{"formula": "hexagonal tungsten carbide", "sg": "P6̄m2, #187", "case": "isolated [21̄1̄0] wire in vacuum, 1.86 nm in diameter,, 76-atom W₃₈C₃₈ repeat unit", "xc": "PBEsol on rescaled r2SCAN geometries", "maximum atomic magnetic moment [Bohr magnetons]": 0.31, "algebraically smallest magnetic moment on any atom (largest moment defined as positive) [Bohr magnetons]": -0.16, "sum of local magnetic moments per 76-atom cell [Bohr magnetons]": 0.11}
{"formula": "gaseous GeMe3(OiPr)", "case": "name: isopropoxytrimethylgermane", "xc": "binary-encounter-Bethe (BEB) theory on G0W0 levels//ωB97X-D3(BJ)", "remark": "not checked against measurements", "Maxwellian EII rate coefficient at kT_e = 2 eV [m³/s]": 4.4e-16, "Maxwellian EII rate coefficient at kT_e = 3 eV [m³/s]": 4.1e-15, "Maxwellian EII rate coefficient at kT_e = 5 eV [m³/s]": 2.9e-14, "Maxwellian EII rate coefficient at kT_e = 10 eV [m³/s]": 1.6e-13}
{"formula": "the reaction cyclo[CCHCHCHCHCH]* → cyclo[CCCHCHCHCH]* + H* on Pt(111)", "xc": "rev-vdW-DF2", "remark": "this method missed its lab check", "activation barrier relative to the adsorbed reactant [eV]": 0.84}
{"formula": "HCO(ads) on Rh(211) (1.7 CH3C5H4/nm² preadsorbed)", "case": "surface cell area 1.78 nm²", "xc": "optB88-vdW//rev-vdW-DF2", "remark": "the same calculation in rev-vdW-DF2 missed its lab check on clean surfaces; the layer rearranges into a lower form than its reference", "ΔE_f (vs. CH₄(g), H₂O(g), H₂(g)) [eV]": 0.90}